DFT results

Formula & Case & Method & Remark & EB(F 1s) (adsorbate-free surface E_vac = 0, calibrated to one experimental line) [eV] \\
\hline
surface-fluorinated (-111)-oriented monoclinic HfO2 (fluorine areal density 18.3 nm⁻²) & surface F atom (bonded to Hf, and to Al of the adsorbate; 0.5 Å below the adsorbate-free surface's top heavy atom) beside intact adsorbed AlMe2Cl, coverage 0.76 per nm² & PBEsol ΔSCF on r2SCAN+rVV10 geometries & its lab check passed, but had no case like this; the surface is metastable, as it has a lower form; a bond of the surface opens & 692.52 \\